First-principles data

Q: What does r2SCAN+U give for orthorhombic Al$_3$VO$_6$ (Pna2$_1$, #33)?
A: The mass density is 4.03 g/cc and the E$_{hull}$ (compound itself excluded from the hull) is 35 meV/atom.

Task: estimate the r2SCAN+rVV10 result for hexagonal In$_2$SeS (P6$_3$mc, #186).
Answer: mass density 5.06 g/cc, E$_{hull}$ (compound itself excluded from the hull) 13 meV/atom and cohesive energy of the solid 3.44 eV atom⁻¹